Calculated properties

Compound  Space group  Case  measured  Functional  Remark  Result
As1 Ga2 Sb1  P-4m2, #115  -  GaAs0.5Sb0.5 (alloy, F-43m): band gap = 0.81 eV  HSE  -  calculated band gap Eg 0.61 eV
Ba3 O9 Sn2 Zr1  P4/mmm, #123  (001) in-plane biaxial strain of -1.2%  -  rigid-ion Morse (force field)  -  V/N 14.1 Å³/atom
Cu1 S1  P42/mmc, #131  uniaxial [100] strain of -1.6%  -  MACE-MPA-0 (machine-learned potential)  -  energy difference ΔE with respect to the unstrained lattice 0.966 meV atom⁻¹; uniaxial stress (+ tensile, − compressive) -1.064 GPa
Mo2 S7 Se1 W2  Pm, #6  -  -  LAK  doubtful: it includes the strain energy of another functional's geometry  E_f -0.87 eV per atom
Co7 Mo4 Nb2  R3m, #160  -  -  MACE-MPA-0 (machine-learned potential)  -  V/N 13.0 Å³/atom
C2 Hf5 N3  R-3m, #166  -  -  r²SCAN  -  ρ_calc 13.39 g/cm3; average nearest-neighbor distance 2.265 Å; unit-cell parameter a 3.229 Å; c lattice constant 39.49 Å; avg. NN distance at the Hf site (6 neighbors) 2.282 Å
wurtzite InAs  -  -  InAs (F-43m): Poisson's ratio = 0.3, Knoop hardness = 381 kgf/mm² (300 K), longitudinal speed of sound = 4.28 km/s, transverse speed of sound = 2.35 km/s, Debye temperature = 262 K  GFN1-xTB (tight binding)  -  elastic constant C44 11.15 GPa; ν_VRH 0.378; empirically estimated Vickers hardness 2.123 GPa; longitudinal sound velocity vl (polycrystalline) 3.579 km s⁻¹; transverse elastic wave velocity in the polycrystal 1.584 km s⁻¹; Debye temperature from elastic constants 175.0 K
Al1 B1 N2  P3m1, #156  (0001) biaxial strain, ε∥ = -3.6%, ε⊥ = 0  -  GGA-PBE  -  calculated minimum direct band gap 5.145 eV